DFT results

HISS predicts that V_O + H near the interface of a-ZrO2 on a-Al2O3 (at a depth of 5.2 Å in amorphous Al2O3 from interface 1) (remark: one site in one model; shallow levels aren't counted; the passivant doesn't stay bonded at the defect; a nearby site is lower; a lower state of another sort isn't counted; includes a wider rearrangement of the stack; its depth differs with its charge) has a stable charge state at the a-ZrO2 VBM of 3 e and a most stable charge state when E_F lies at the CBM of a-ZrO2 of -1 e.